When M-Nb$_2$O$_5$ (I4/mmm) is calculated with r2SCAN shifted to the HSE06 gap, the long-wavelength index of refraction is 2.15, the optical permittivity ε$_{opt}$ is 4.64, the refractive index at a wavelength of 589 nm is 2.23, the static electronic birefringence is 0.018, the birefringence value (Δn) at λ = 589 nm is 0.034 and the reciprocal dispersive power is 21. Measurements on Nb2O5 (B, C2/c) find a refractive index of 2.64 (at 632.8 nm). We ran r2SCAN+rVV10 on C$_2$H$_7$N$_4$O$_5$PZn (P2$_1$/c) and found that its formation energy is -0.99 eV/atom. When Pt$_5$Ni$_2$V (Pbam) is calculated with r2SCAN meta-GGA, the number of 3d electrons per vanadium atom in filled states is 3.8, the barycentre of the filled part of the V 3d band referenced to the Fermi energy is -2.69 eV, the number of 3d electrons per nickel atom in filled states is 8.8, the barycentre of the filled part of the Ni 3d band referenced to the Fermi energy is -1.94 eV, the number of 5d electrons per platinum atom in filled states is 9.0 and the barycentre of the filled part of the Pt 5d band referenced to the Fermi energy is -3.85 eV. When Co3Mn3Nb2O16 (P1) is calculated with r2SCAN+U, the number of 2p electrons per oxygen atom in filled states is 4.8 and the occupied O 2p band centre relative to the VBM is -3.02 eV. We ran r2SCAN+U+rVV10 on TlBiCuCl6 (C2) and found that its V/N is 29.3 A^3/atom. When Y$_5$Lu$_{11}$O$_{24}$ (C2) is calculated with r2SCAN meta-GGA, the shear modulus is 72.0 GPa, the Young's modulus of elasticity is 188 GPa, the Poisson ratio is 0.30, the volumetric mass density is 8.05 g/cm³, the hydrostatic bulk modulus is 160 GPa and the universal elastic anisotropy index is 0.10. We ran r2SCAN meta-GGA on BaSnF6 (Cmme, orthorhombic) and found that its electron density-of-states effective mass is 0.70 m0, its effective density of states at the conduction band edge at 300 K is 1.5e+19 cm⁻³, its energy of the next conduction band above the lowest one is 1.52 eV, its hole effective mass m$_p$* is 9.8 m0, its density-of-states mass m$_d$* for holes is 12 m0 and its N$_v$ at 300 K is 9.9e+20 cm⁻³. We ran r2SCAN meta-GGA on Mg$_{14}$YCa (P$\bar{6}$m2) and found that its R(450 nm) is 78 %, its R(550 nm) is 83 %, its R(633 nm) is 85 % and its R(650 nm) is 85 %. We ran r2SCAN meta-GGA on Sc3NiRu2 (Cmmm) and found that its average Bader volume of Sc is 10.2 Å^3, its average Bader volume of Ni is 19.5 Å^3 and its average Bader volume of Ru is 23.0 Å^3. We ran r2SCAN+rVV10 on Bi$_2$Ga$_3$In$_2$ (C2/m) and found that its maximum ρλ over the transport axes is 15.5 ×10⁻¹⁶ Ω m². We ran r2SCAN+rVV10 on Bi$_5$Y$_6$Te (C2/m) and found that its C$_{46}$ is 19.0 GPa. When C$_4$H$_{14}$Br$_2$N$_2$ (P2$_1$/c) is calculated with r2SCAN+rVV10, the energy separation ΔE to the next valence band is 0.03 eV. When CdNaAsO$_4$ (Pnma) is calculated with r2SCAN meta-GGA, the band-gap shift per unit pressure is 33.6 meV/GPa, the calculated bandgap volume deformation potential α$_V$ is -2.71 eV, the calculated change in the smallest direct energy gap per unit volumetric strain is -2.71 eV and the hydrostatic bulk modulus is 80.5 GPa. When VIn$_2$F$_6$ (P2$_1$/c) is calculated with r2SCAN+U, the average Bader volume of In is 23.9 Å^3, the average Bader volume of V is 7.8 Å^3 and the average Bader volume of F is 15.1 Å^3. When IrLaSiN (P4/nmm) is calculated with r2SCAN meta-GGA, the maximum ρλ over the transport axes is 20.4 ×10⁻¹⁶ Ω m². When CrMn$_2$Tl$_3$Te$_6$ (C2/m) is calculated with r2SCAN+rVV10, the m(Mn) is 4.20 Bohr magnetons and the m(Cr) is 3.30 Bohr magnetons. We ran r2SCAN+U on Lu$_2$CuPo$_2$O$_{14}$S$_2$ (P$\bar{1}$) and found that its average Bader volume of Lu is 11.9 Å^3, its average Bader volume of Cu is 9.2 Å^3, its average Bader volume of Po is 20.7 Å^3, its average Bader volume of S is 3.5 Å^3 and its average Bader volume of O is 15.3 Å^3. When Ti$_4$BiN$_2$S (P$\bar{6}$m2) is calculated with r2SCAN meta-GGA, the formation energy is -1.36 eV/atom. We ran r2SCAN+U on SnFeSr$_2$O$_6$ (P4/mmm) and found that its mean Bader charge on strontium atoms is 1.64 e, its mean Bader charge on iron atoms is 1.99 e, its mean Bader charge on tin atoms is 2.60 e and its mean Bader charge on oxygen atoms is -1.31 e. When PdRhP (Pnma) is calculated with r2SCAN meta-GGA, the bare conduction-electron plasma energy E$_p$ is 2.61 eV, the unscreened plasma energy (minimum over polarisation directions) is 2.43 eV, the lowest bulk plasmon energy is 20.01 eV, the solar absorptance of an opaque sample is 47 %, the luminous transmittance of a 10 nm thick film is 26 % and the hyperbolic bandwidth is 0.00 eV. When In$_2$Y$_2$La (P4/mbm) is calculated with r2SCAN meta-GGA, the maximum ρλ over the transport axes is 33.1 ×10⁻¹⁶ Ω m². When Ag2TeSe (Cm) is calculated with r2SCAN+rVV10, the number of 4d electrons per silver atom in filled states is 9.9, the barycentre of the filled part of the Ag 4d band referenced to the Fermi energy is -4.48 eV, the number of 5s electrons per tellurium atom in filled states is 1.8, the barycentre of the filled part of the Te 5s band referenced to the Fermi energy is -11.85 eV, the number of 5p electrons per tellurium atom in filled states is 4.3 and the barycentre of the filled part of the Te 5p band referenced to the Fermi energy is -3.51 eV. We ran r2SCAN+rVV10 on HoSCl (Pmmn) and found that its CB effective mass m$_n$* within the layers is 0.73 m0, its electron density-of-states effective mass is 0.90 m0, its effective density of states at the conduction band edge at 300 K is 2.2e+19 cm⁻³, its energy of the next conduction band above the lowest one is 0.14 eV, its hole effective mass m$_p$* is 0.55 m0 and its in-plane hole effective mass is 0.37 m0. We ran r2SCAN meta-GGA on Au$_2$AgCa$_3$ (P4/mmm) and found that its R(450 nm) is 48 %, its R(550 nm) is 52 %, its R(633 nm) is 53 % and its R(650 nm) is 55 %.